DFT results

Within DFT (PBEsol), B2 C3 Th3 [P2/m, #10] is found to have a shear modulus of 83 GPa and an E of 203 GPa.